BeO2 (Pa-3, no. 205) by HSE12s -> average electron effective mass 1.33 m₀
Y3SiN (Cmcm, no. 63), biaxially strained by -0.5% in the (001) plane by PET-OMat-S (machine-learned potential) -> volume 20.8 Å³/atom
half-Heusler TiNiGe (F-43m, no. 216), +1.6% axial strain in the [111] direction by DFT (LDA) -> volume 14.3 Å³/atom
IrCu3 (C2/m, no. 12), biaxially strained by +1% in the (001) plane by DFT (r2SCAN) -> lattice parameter a 8.743 Å, lattice parameter b 2.645 Å, lattice constant c 4.421 Å, mass density 12.77 g cm⁻³, average nearest-neighbor distance ⟨d_NN⟩ 2.563 Å, min. Cu–1NN distance 2.558 Å
Au3Cd4 (Immm) by PET-OMat-S (machine-learned potential) -> volume 20.0 Å³/atom
Ba3Fe2PbO9 (P-3m1, no. 164) by DFT (LDA) (remark: not the ground state) -> density of electronic states g(E) within roughly 0.4 eV on either side of the Fermi level 0.281 states/eV per atom, degree of spin polarisation around E_F -26.94 %, largest local spin magnetic moment μ_spin 2.841 μ_B
HfSnPt2Te8 (C2/m, no. 12) by DFT (LDA) -> density of electronic states g(E) within roughly 0.4 eV on either side of the Fermi level 0.359 states/eV per atom
Zr2O (P-3m1, no. 164), same cell size and shape as Ti2O by mBEEF -> density of electronic states g(E) within roughly 0.2 eV on either side of the Fermi level 0.403 states/eV per atom, ⟨v_F⟩ 4.380 10⁵ m/s
vacancy-ordered double perovskite Rb2SnCl6 (Fm-3m) by DFT-PBEsol (remark: doubtful) -> harmonic mean of the directional hole effective masses 1.416 m₀
Co2Pt (Cmcm, no. 63), ↑↓↑↓ spin order by DFT (r2SCAN) -> largest local spin magnetic moment μ_spin 1.914 μ_B
Sc2Ru4GaZn (P4/mmm) by PET-MAD-S 1.6 (machine-learned potential) -> bulk modulus B_0 171 GPa
CdGa4Sb4Se (R3m, no. 160), biaxially strained by +1.6% in the (0001) plane by N12 -> volume 29.3 Å³/atom